DFT results

SnBa6O8 (#225), under biaxial strain of -3% in the (001) plane by PBEsol -> V/N 19.9 Å³/atom
ReF6 (#162) by rev-vdW-DF2 -> V/N 14.1 Å³/atom
SnZnN2 (#160) by PET-MAD-S 1.6 (machine-learned potential) (remark: without LO-TO splitting) -> highest optical phonon frequency at Γ 658 cm⁻¹
WB4 (#71) by HSE06 -> calculated energy gap 0.00 eV
GaInAg2Y4 (#166) by PET-OMat-S (machine-learned potential) -> bulk modulus B_0 62 GPa
palmierite-type Nb2Ba3O8, at 3 GPa by HSE06 -> calculated energy gap 6.27 eV
KLiZnO2 (C2/m), +2.4% uniaxial strain along [001] by PBEsol -> calculated energy gap 2.28 eV
Al2In3NSb4 (#5) by PBEsol -> R(589 nm) 44.28 %, 589 nm refractive index 4.386, extinction coefficient k at 589 nm 1.574, 193 nm refractive index 0.854, extinction coefficient k at 193 nm 2.165
B19 AuTi by LDA (VWN) -> total magnetic moment per atom 0.22 Bohr magnetons per atom
ordered Cs1.5Rb0.5Se (#115), at the lattice parameters of Cs3RbS2 by PBEsol -> calculated energy gap 1.90 eV
SrAgCl6 (R-3m) by LDA (remark: doubtful: it relaxed to a cell whose proportions differ from the given one's by over 8%) -> V/N 23.4 Å³/atom
HgLi2SiSe4 (#40) by SCAN+rVV10 (remark: doubtful: it includes the strain energy of another functional's geometry) -> ΔE_f -0.80 eV/atom